First-principles data

1. α-quartz SiO2 (#154), P–vacancy complex (PSi–VSi), charge -3, atom: O with 1 P at 1.46 Å, 1.5 Å from the defect: HSE06 ΔSCF on r2SCAN geometries (remark: such values missed their lab check; an unsure alignment) binding-energy shift of the O 1s photoemission peak from its position in the defect-free material -3.65 eV
2. non-crystalline InGaZnO4 formed by cooling at 270 kelvin per picosecond, O atom (of a hydroxyl; neighbours Ga at 1.96 Å (which has 5 O), Ga at 1.99 Å (5 O); H at 0.982 Å; 0.98 Å from the defect) at interstitial H (charge -1; as a hydroxyl; nearest metals Ga at 2.6 Å, Zn at 2.6 Å, Ga at 2.7 Å, Zn at 2.7 Å and In at 3.0 Å): HSE06 ΔSCF on r2SCAN geometries (remark: a learned potential made the glass; it may ionize in a larger cell; metals trap two of the electrons, and in HSE06 such forms are almost never as stable as charge +1; includes a lasting rearrangement of the glass; without the cell's charged background, about 0.2 eV higher per unit of positive charge) O 1s XPS binding energy shift vs. the mean over O atoms in the defect-free film 0.92 eV
3. nitrided SiO2 on Si(001), O atom (bonded to 2 Si at 1.62 Å with an angle of 149°; 5.3 Å into the amorphous SiO2 from the interface) in a stack: PBEsol ΔSCF on HSE06 geometries (remark: atoms' shifts narrowly missed their lab check; one small model of the interface) ΔEB(O 1s) referenced to the average line position inside the a-SiO2 layer 0.13 eV, initial-state O 1s CLS (vs. a-SiO2 interior average) 0.15 eV, final-state (relaxation) component of the O 1s chemical shift referenced to the mean peak position inside the amorphous SiO2 -0.02 eV